Computed values

We ran r2SCAN meta-GGA on PtAgIn4 in #123 and found that its stiffness coefficient c11 is 115 GPa, its stiffness coefficient c12 is 56.0 GPa, its stiffness coefficient c13 is 62.8 GPa, its stiffness coefficient c33 is 101 GPa, its stiffness coefficient c44 is 30.0 GPa and its stiffness coefficient c66 is 23.8 GPa.

We ran r2SCAN meta-GGA on Mg4Rh3Pd in I4/mmm and found that its absorption cross section per unit volume of a small sphere in water from 400 to 700 nm is 23 μm²/μm³ and its absorption cross section per unit volume of a small sphere in water from 700 to 1350 nm is 6.2 μm²/μm³.